Calculated properties

Q: What does HSE06-D3(BJ)//r2SCAN+rVV10 give for the reaction BH2* + H* → BH* + H2(g) (elimination from an adsorbed fragment; the group's H leaves with the other site's H) at neighbouring atoms of two dimers in one row (Ge-BH2 and Ge-H) on otherwise H-passivated Si(001)-2×1 surface (2.36 nm² cell) (remark: not checked against measurements; a lower path may exist; other bonds change too; the surface rearranged as it relaxed)?
A: The activation energy is 3.00 eV.

Q: What does r2SCAN on r2SCAN+rVV10 geometries give for a C atom (bonded to 2 H and 2 C) of gaseous (3-dimethylaminopropyl)dimethylindium (InMe2(dmp)) (isolated molecule)?
A: The net Bader charge of the carbon atom in the ground state is 0.09 e and the atoms-in-molecules (AIM) charge on C with the core vacancy present and its charge counted is -1.07 e.

Task: estimate the RPBE//rev-vdW-DF2 result for CH2 on the Si/Ti-terminated C54 TiSi2(131) surface (a < b < c setting) (remark: the same calculation in rev-vdW-DF2 missed its lab check).
Answer: reaction energy of formation from gaseous CH4 and gaseous H2 0.86 eV

Task: estimate the rev-vdW-DF2 result for the loss of one Cl atom from adsorbed IrCl(CO)2 to the Ir(111) surface, leaving Ir(CO)2* and Cl* (remark: this method puts whole depositions too far uphill).
Answer: ΔE_rxn (species adsorbed separately) 0.13 eV

Q: What does r2SCAN+rVV10 give for one Ni atom on free-standing monolayer 1H-MoS2 with one S vacancy in the top face, under 6% biaxial tensile strain (where it lands from above) (remark: this method missed its lab check)?
A: The height above the mid-plane of the sheet is 1.50 angstrom.

Task: estimate the rev-vdW-DF2 on r2SCAN+rVV10 geometries result for Cr adatom on free-standing 1L 1H-MoSe2 with a V_Mo + 3V_Se defect complex of adjacent sites, cut from the upper face (remark: the same calculation in r2SCAN+rVV10 missed its lab check).
Answer: adsorption energy at the most stable site, relative to the isolated atom (positive = bound) 4.45 eV, transition-state energy relative to the isolated atom, for passage through the sheet -3.40 eV, energy of the lowest-energy site referenced to the adatom on the pristine sheet -3.31 eV and transition-state energy of through-layer migration, adatom on the pristine layer as reference -2.25 eV

Task: estimate the PBEsol ΔSCF on r2SCAN+rVV10 geometries result for a C atom (bonded to 3 H and C) of intact adsorbed EtSH on amorphous HfO2 bearing 6.7 OH groups per square nanometer (coverage 0.84 per nm²) (remark: its lab check passed, but had no case like this; one small patch, and a learned potential made the glass).
Answer: C 1s XPS binding energy referred to the vacuum level of the surface before adsorption and calibrated to a single measured peak 289.66 eV

Q: What does transition-state theory on r2SCAN+rVV10 give for the reaction [C4H10O3P]* + Ru(chd)(CO)3 → [C4H10O3P]Ru(chd)(CO)2* + CO (Ru(chd)(CO)3 = tricarbonyl(1,3-cyclohexadiene)ruthenium) at a full inhibitor layer of butylphosphonic acid (bound by BuPO3H2 + OH* → PC4H10O3* + H2O; 0.7 per nm²) on methylated a-SiO2 representing SiOCH, with surface densities of 2.8 nm⁻² for Si-CH3 and 1.4 nm⁻² for OH (1.45 nm² cell, gas at 10 Pa) (remark: not checked against measurements; an unconfirmed saddle; one patch of a glass that a learned potential made; the slab may have a lower form; with estimated vibrations)?
A: The Arrhenius activation energy of the reaction from the adsorbed state at 250 °C is 2.54 eV, the log₁₀ of the Arrhenius prefactor for the surface reaction starting from the adsorbed state, in s⁻¹, at 250 °C is 11.5, the log10(k/s⁻¹) from the adsorbed state at 250 °C is -12.9, the log10(k_rev/s⁻¹) at 250 °C is 2.3 and the log10 of the reaction probability at 250 °C is -25.5.

Task: estimate the r2SCAN result for the 11 O atoms (those within 4 Å of the defect) at an O vacancy (charge 0; the missing O was bonded to 1 In and 3 Zn; nearest metals In at 1.9 Å, Zn at 2.0 Å, Zn at 2.5 Å, Zn at 2.6 Å and Zn at 3.3 Å) in amorphous In-Zn-O with In:Zn = 1:2 (remark: not checked against measurements; a learned potential made the glass; the structure isn't a minimum in HSE06; includes a lasting rearrangement of the glass).
Answer: site-averaged initial-state O 1s CLBE shift relative to the same sites without the defect 0.06 eV

Task: estimate the PBE0-D3(BJ)//ωB97X-D3(BJ) result for the gas-phase reaction MoCl5 + cyclo[OSiH2OSiH2OSiH2] → Mo(OSiH2OSiH2OSiH2Cl)Cl4 (second reactant: a molecular model of a siloxane ring of three Si; surface modeled: silica) (remark: not checked against measurements).
Answer: activation enthalpy at 298 K relative to the separated reactants on the doublet surface 43.2 kJ mol⁻¹

Task: estimate the PW6B95-D3(BJ)//ωB97X-D3(BJ) result for the gas-phase reaction Si(OCH3)3(CH2CH2CH3) + SiH3NHSiH3 → Si(OCH3)2(N(SiH3)2)(CH2CH2CH3) + CH3OH (second reactant: a molecular model of an imide bridge; surface modeled: silicon nitride) (remark: not checked against measurements).
Answer: enthalpy of reaction at 298 K 20.2 kJ mol⁻¹

Task: estimate the B3LYP-D4/C-PCM with no outer waters result for [Fe(OH)2(H2O)3] in water (distorted trigonal bipyramidal, quintet).
Answer: largest harmonic wavenumber 3838 cm⁻¹

Task: estimate the harmonic transition-state theory on rev-vdW-DF2 result for the elementary step *SiCl → *Cl + *Si on Mo(111) (remark: this method missed its lab check on barriers; no saddle was found on the path).
Answer: lg(k_fwd/s⁻¹) at 200 °C 13.0, lg(k_fwd/s⁻¹) at 300 °C 13.1, lg(k_fwd/s⁻¹) at 400 °C 13.1 and log10 of the site-normalized backward rate constant in s⁻¹ at unit coverages, 300 °C 2.0

Q: What does r2SCAN give for a Zn atom (neighbours O at 1.87 and 1.95 Å; H at 1.96 Å; nearest metal Ga at 2.54 Å; 1.85 Å from the defect) at an O vacancy holding one H (charge 0; as H on metal; the missing O was bonded to 1 Ga and 2 Zn; nearest metals Zn at 1.9 Å, Ga at 1.9 Å, Zn at 2.2 Å, Ga at 2.8 Å and Zn at 2.9 Å) in amorphous InGaZnO4 (remark: a learned potential made the glass; the structure isn't a minimum in HSE06; this form is never the stable one in HSE06)?
A: The integrated s spin density within the atom's PAW sphere is 0.068 electrons, the atomic p spin population (PAW sphere) is 0.069 electrons and the net spin of d character in the atom's projector augmented-wave sphere is 0.012 electrons.

Q: What does r2SCAN give for O at the [-111] Σ13 (431) symmetric tilt grain boundary in fcc Cu (most stable site, one solute atom per 0.98 nm²)?
A: The closest O-Cu separation at the solute atom is 1.97 angstrom, the O solute charge from Bader analysis is -1.10 e and the oxygen solute atomic volume from Voronoi analysis is 10.3 Å^3.

Task: estimate the PBE0-D3(BJ) result for gaseous [BH2(NEtMe)]2.
Answer: magnitude of the dipole moment 0.27 D, ε_HOMO -7.43 eV, calculated energy difference between the LUMO and the HOMO 7.27 eV, zero-point energy (ZPE) 716.5 kJ mol⁻¹, standard-state entropy at 298 K 438 J/(mol K) and harmonic IR peak position of the most intense band 2539 cm⁻¹